a-InGaO (In:Ga = 1:5), Ga atom (bonded to 4 O; 2.78 Å from the defect) at interstitial H (charge -1; as a hydroxyl; nearest metals Ga at 2.6 Å, Ga at 2.6 Å, Ga at 2.7 Å, Ga at 2.8 Å and Ga at 2.8 Å) / HSE06 on r²SCAN geometries (remark: such values missed their lab check; a learned potential made the glass; metals trap two of the electrons, and in HSE06 such forms are almost never as stable as charge +1; includes a lasting rearrangement of the glass) / quadrupole coupling C_Q of ⁷¹Ga 24.9 MHz
Cu (Fm-3m), N migration by the interstitial mechanism, under 1 bar each of NH3 and H2, as if the solution stayed dilute and no compound formed / RPBE + harmonic transition-state theory on rescaled r²SCAN geometries and vibrations (remark: the same calculation in r2SCAN missed its lab check on diffusivities) / log10 of the permeability in atoms/(m s) (100 °C) -26.6 / log10 of the permeability in atoms/(m s) (400 °C) -3.8 / log10 of the permeability in atoms/(m s) (800 °C) 7.0